DFT results

Compound & Space group & Case & Theory & ML-potential diffusion barrier for interstitial lithium along the most favourable path [eV] \\
\hline
Mg$_{2}$Ge$_{3}$O$_{8}$ & No. 12 & ion: Li, by: interstitial, directions: 1 & a learned potential (on structures that it relaxed and DFT didn't) & 0.28 \\